First-principles data

DFT-PBEsol gives orthorhombic NbTaO5 (Pmn21, #31) (+1.5% biaxial strain parallel to (001)) a volume of 14.1 Å³ per atom.
DFT (LDA) gives a nanosheet of InCl3 an electron affinity of 4.79 eV.
DFT-PBEsol predicts that Ni has a density of states within about 0.2 eV of the Fermi level of 1.648 states/eV per atom, a mean Fermi velocity of 2.857 10⁵ m/s, a spin polarisation near the Fermi level of -79.51 %, a shear modulus (Hill average) of 107.8 GPa, a Young's modulus (Hill average) of 279.3 GPa and an elastic constant C11 of 316.4 GPa. In experiments on it, the shear modulus is 75 GPa (fcc), the Young's modulus is 207 GPa and the C11 is 247 GPa (fcc).
DFT-r2SCAN gives Mg2MoC2F (P-6m2) (remark: doubtful: it includes the strain energy of another functional's geometry) an energy of formation of -0.77 eV per atom.
DFT-PBE predicts that monoclinic WGeSi (Cm, #8) (+0.8% axial strain in the [001] direction) has a density of states within about 0.4 eV of the Fermi level of 0.200 states/eV per atom.
GW (G0W0@PBE) predicts that CaSnO3 (P4mm) has a computed smallest direct gap of 4.384 eV.
DFT-PBEsol predicts that orthorhombic Al4PAs2Sb (Aem2, #39) has a computed band gap of 0.93 eV.
DFT-PBE gives trigonal GaIn2BBi4 (P3m1, #156) an energy of formation of 0.37 eV per atom.
DFT-HSE06 gives 1T-ZrSe2 (P-3m1) a computed band gap of 0.82 eV. Experiment gives it a band gap of 1.1 eV (1T).
DFT-PBEsol predicts that tetragonal SnS2 (I4/m, #87) has a lattice constant a of 13.09 Å, a lattice constant c of 3.716 Å, a density of 3.812 g/cm³, a mean distance to the nearest neighbour of 2.529 Å, a shortest distance from S to its first shell of neighbours of 2.511 Å and a longest distance from S to its first shell of neighbours of 2.623 Å. Experimentally, SnS2 (berndtite, P-3m1) has a density of 4.5 g/cm³ (synthetic).
vdW-DF predicts that orthorhombic AlB5N6 (Amm2, #38) has a computed band gap of 2.71 eV.
MS2 predicts that cubic CeS (Fm-3m, #225) has a Poisson's ratio (Hill average) of 0.272, a longitudinal speed of sound in a polycrystal of 5.064 km/s, a transverse speed of sound in a polycrystal of 2.835 km/s and an elastic Debye temperature of 332.9 K.